DFT results

rutile TiO2 with 1 Y for Ti and 1 Sb for Ti in 16 formula units, lowest arrangement found, stress-free, space group Cm by r²SCAN+rVV10 (remark: not checked against measurements; the rutile cell can't hold a distortion that may lower it) -> avg. bond distance for Ti 1.955 Å, minimum first-shell bond length R<sub>min</sub> of Ti 1.857 Å, effective coordination number of Ti 5.8, maximum displacement of titanium atoms from their ideal sites 0.13 Å, avg. bond distance for Y 2.187 Å, minimum first-shell bond length R<sub>min</sub> of Y 2.172 Å